Calculated properties

PBEsol predicts that Si: silicon with 1 C and 2 Si added, structure b6ae97 has an energy difference ΔE with respect to the starting configuration of -2.79 eV.
r2SCAN predicts that Ru: the Ru(0001) surface with 3 N and 2 H added, structure 40c61d has an energy difference ΔE with respect to the starting configuration of -0.26 eV.
PBEsol gives HfO2: the (−111) surface of monoclinic HfO2 with 1 C, 1 O and 2 H added, structure b03721 an energy difference ΔE with respect to the starting configuration of -0.52 eV.
PBEsol predicts that AlN: AlN with 1 Sc and 2 H added, and 1 Al removed, in charge state +2, structure 074b87 has an energy difference ΔE with respect to the starting configuration of -0.27 eV.
PBEsol predicts that Al2O3: the α-Al2O3(0001) surface with 2 Cl and 2 H added, and 1 O removed, structure d42541 has an energy difference ΔE with respect to the starting configuration of -0.23 eV.
PBEsol gives MgO: MgO with 1 C, 2 O, 1 Ti and 1 H added, and 1 Mg removed, in charge state +1, structure 85192a an energy difference ΔE with respect to the starting configuration of 2.06 eV.
PBEsol gives SiC: 4H-SiC with 2 C added and 1 Si removed, structure 11bdb8 an energy difference ΔE with respect to the starting configuration of -3.40 eV.
PBEsol gives MoS2: monolayer MoS2 with 1 Cl, 1 N and 1 H added, and 1 S removed, structure 913f02 an energy difference ΔE with respect to the starting configuration of -1.70 eV.
PBEsol predicts that SiO2: α-quartz with 3 Ge and 1 O added, and 3 Si removed, in charge state −2, structure 941749 has an energy difference ΔE with respect to the starting configuration of -1.18 eV.
PBEsol gives TiN: the TiN(001) surface with 1 O and 2 H added, and 1 Ti removed, structure 0c7be3 an energy difference ΔE with respect to the starting configuration of -0.95 eV.
r2SCAN gives InP: the InP(110) surface with 2 O and 2 H added, and 3 In removed, structure 20e8e0 an energy difference ΔE with respect to the starting configuration of -3.36 eV.
r2SCAN gives GaN: GaN with 1 C, 1 O and 1 H added, and 2 Ga and 1 N removed, structure 46d2ba an energy difference ΔE with respect to the starting configuration of -0.51 eV.
r2SCAN gives WS2: monolayer WS2 with 4 O added and 1 S removed, structure 516f86 an energy difference ΔE with respect to the starting configuration of -5.62 eV.
PBEsol predicts that ZrO2: monoclinic ZrO2 with 2 O, 1 Si and 1 H added, and 1 Zr removed, in charge state −1, structure 03f51e has an energy difference ΔE with respect to the starting configuration of 0.30 eV.
PBEsol predicts that InSe: monolayer InSe with 3 O and 1 Se added, structure 352945 has an energy difference ΔE with respect to the starting configuration of -0.46 eV.
r2SCAN predicts that Ge: germanium with 2 N and 1 Si added, in charge state +2, structure 273360 has an energy difference ΔE with respect to the starting configuration of -0.82 eV.